{"formula": "MoCo2", "sg": "P63/mmc", "xc": "r²SCAN", "lowest optical phonon frequency at Γ (imaginary shown as negative) [cm-1]": 71.32}
{"formula": "CoPtNi2Al2", "sg": "P4mm", "xc": "GGA-PBEsol", "lowest optical phonon frequency at Γ (imaginary shown as negative) [cm-1]": 115.4}
{"formula": "Cd2HgO3", "sg": "Imm2", "xc": "SevenNet-0 (machine-learned potential)", "lowest optical phonon frequency at Γ (imaginary shown as negative) [cm-1]": 32.27}
{"formula": "BaPd2GeAs", "sg": "I4/mmm", "xc": "GGA-PBEsol", "lowest optical phonon frequency at Γ (imaginary shown as negative) [cm-1]": 65.68}
{"formula": "K2Li2ThS4", "sg": "C2/m", "xc": "GGA-PBEsol", "lowest optical phonon frequency at Γ (imaginary shown as negative) [cm-1]": 70.65}
{"formula": "Rh4Pt", "sg": "I4/m", "xc": "GGA-PBEsol", "lowest optical phonon frequency at Γ (imaginary shown as negative) [cm-1]": 157.2}
{"formula": "CaHf2Ir2", "sg": "I4/mmm", "xc": "PET-OMat-S (machine-learned potential)", "lowest optical phonon frequency at Γ (imaginary shown as negative) [cm-1]": 105.4}
{"formula": "Ta2Mo3", "sg": "R-3m", "xc": "EAM (force field)", "lowest optical phonon frequency at Γ (imaginary shown as negative) [cm-1]": 128.7}